First-principles data

[r²SCAN] Zn-substituted Ge (Fd-3m, dopant site fraction 3.12%, dopant density 1.4×10²¹ cm⁻³), periodically repeated neutral impurity with -43m point symmetry, at the pure host's r2SCAN lattice constants (remark: not checked against measurements): average Zn nearest-neighbor distance = 2.413 Å, off-site displacement of the zinc atom = 0.00 Å, average nearest-neighbor distance of the replaced atom in the undoped crystal = 2.458 Å